Computed values

Within PBEsol ΔSCF on r2SCAN+rVV10 geometries, a C atom (in C11H24N3Zr; bonded to H, 2 C and Zr) of reacted ZrCp(NMe2)3 (turned into C11H24N3Zr (with H from the slab, on Hf and O)) on hydroxylated monoclinic HfO2(001), with 7.6 bridging OH per nm² (coverage 0.95 per nm²) (remark: not checked against measurements; other products may be lower) is found to have a C 1s ΔBE relative to C bonded to H, 2 C and Zr in gaseous CpZr(NMe2)3 of -1.27 eV. A C atom (in C6H10; bonded to 3 H and C; one of 2 alike) of reacted 3-hexyne (turned into C7H13 (with CH3 from the slab, on Si)) on amorphous SiO2 with 2.1 OSiMe3 and 2.1 OH per nm² (coverage 0.69 per nm²) was studied in r2SCAN ΔSCF on r2SCAN+rVV10 geometries (remark: not checked against measurements; one small patch, and a learned potential made the glass; the surface is metastable, as it has a lower form; other products may be lower), where its core-level C 1s binding-energy shift (relative to C bonded to 3 H and C in gaseous hexyne) equals -1.06 eV, its initial-state part of the C 1s shift (relative to C bonded to 3 H and C in gaseous hexyne) equals -0.24 eV and its final-state (screening) part of the C 1s shift (relative to C bonded to 3 H and C in gaseous hexyne) equals -0.82 eV. Within HSE06 ΔSCF on r2SCAN+rVV10 geometries, a C atom (bonded to 3 H and Si; one of 3 alike) of intact adsorbed SiMe3(NMe2) on a-Al2O3 functionalized with OH at 7.2 groups/nm² (coverage 0.90 per nm²) (remark: not checked against measurements; one small patch, and a learned potential made the glass; the surface is metastable, as it has a lower form) is found to have a C 1s CLS (reference: C bonded to 3 H and 1 Si in gaseous TMSDMA) of 0.06 eV. A C atom (bonded to 3 F and C; C-F 1.33 to 1.36 Å, C-C 1.53 Å) of intact adsorbed hexafluoroacetylacetone (enol) on pristine GaAs(110) (coverage 0.74 per nm²) was studied in HSE06 ΔSCF on r2SCAN+rVV10 geometries (remark: not checked against measurements; less sure, as electrons probably drifted into a level that the hole pulls down), where its C 1s BE shift relative to the C site in gaseous H(hfac) with bonds to 3 F and C and heavy-atom neighbors at 1.34, 1.34, 1.34 and 1.52 Å equals -2.35 eV.